DFT results

Compound, Space group, Functional, Remark, ΔE_mix vs. C2/m As₂Te₃ and C2/m As₂S₃ [meV atom⁻¹]
ordered As₂Te₁.₅S₁.₅, "Cm, #8", TPSSh, doubtful: it includes the strain energy of another functional's geometry, 13.81